First-principles data

At the PW6B95-D3(BJ)//ωB97X-D3(BJ) level, the gas-phase proton-transfer reaction GeCl₄ + CH₃SH → GeCl₃SCH₃ + HCl (remark: the same calculation in ωB97M-V missed its lab check on activation energies) shows an activation enthalpy at 298 K (from separated reactants, singlet path) of 89.1 kJ/mol.

At the r²SCAN+rVV10 level, polar Pca2₁ ZrO₂ with cation-site V and anion-site N fractions of 3.12% and 1.56% respectively (fully relaxed, single Zr₃₁VO₆₃N SQS) shows a density of 5.979 g/cm³ and an effective polar phonon frequency of 303 cm-1.

At the DD-PBE0 on HSE06 geometries level, Al on Si's site next to Si on C's site in 4H-SiC (P63mc) (4H polytype, charge 0, spin 1/2, on the quasi-cubic site of C and the quasi-cubic site of Si, about C3v symmetry) shows a net spin on all the Al atoms of 0.12 electrons, a net spin on all the C atoms of 0.34 electrons and a net spin on all the Si atoms of 0.54 electrons.

According to GGA-PBEsol, randomly distributed Ag_Ru substitutional defects in Ru (P6₃/mmc) (N_defects/N_sites = 6.2/100) has a density of states at the Fermi level of 0.83 states/(eV atom).

At the ωB97M-V/SMD//B3LYP-D4 level, the reaction of H₃PO₄ with the zirconium silicate model compound ZrF₃-OSi(OH)₃ to break the Zr–O bond under aqueous conditions (explicit solvation by 3 further H2O, 1 mol dm⁻³ etchant, mechanism in which the metal first coordinates the new ligand) (remark: this method missed its lab check; includes the metal's uptake of water; the metal may hold too few waters; forms with a further bridge, which can be much lower, were left out) shows a Gibbs energy of the product complex relative to the separated reactants (25 °C) of -82.7 kJ/mol.

According to PBEsol on r²SCAN geometries, interstitial N (1.4 Å outside the electrode's outer plane that the polarization points towards; nearest its centre are N at 0.0 Å, Ti at 2.1 Å and Ti at 2.2 Å) in a stack of orthorhombic Hf₀.₅Zr₀.₅O₂ sandwiched between two TiN(111) electrodes (remark: atoms' shifts narrowly missed their lab check; one small model of the interface; the stack's own moments are left out) has an initial-state O 1s binding-energy shift caused by the defect (one atom 3.6 Å from the defect's centre) of 0.02 eV.

According to HISS, a complex of a Mg substitutional on Zn and a N substitutional on O (Mg_Zn–N_O) in InGaZnO₄ (P2/m) (ordered cation arrangement, at the O site with 2 Ga and 2 Zn nearest neighbours, mean distance 1.99 Å, net magnetization 1 μB in charge state +2 and 0 μB in charge state +1, metastable structure in charge state +1) (remark: one charge is never the lowest (negative U); the pair isn't bound at some charges) has a mass-weighted displacement ΔQ between the charge states (+2/+1) of 2.67 amu^½ Å and a largest displacement of an atom between the charge states (+2/+1) of 0.17 Å.

According to LAK with a full core hole on r²SCAN geometries, an O atom (neighbours Zn at 1.98 Å (which has 4 O), In at 2.18 Å (5 O), In at 2.23 Å (6 O), Zn at 2.24 Å (3 O); 3.2 Å from the defect) at an O vacancy (charge 0; the missing O was bonded to 3 Zn; nearest metals Zn at 1.5 Å, Zn at 1.7 Å, Zn at 1.7 Å, Zn at 2.9 Å and Zn at 3.2 Å) in a-InZnO (In:Zn = 1:2) (1 eV broadening, energies calibrated against the measured ZnO peak) (remark: not checked against measurements; a learned potential made the glass) has a peak cross-section of the O K-edge absorption (1st of 2 peaks) of 1.14 Mb and a peak cross-section of the O K-edge absorption (2nd of 2 peaks) of 0.43 Mb.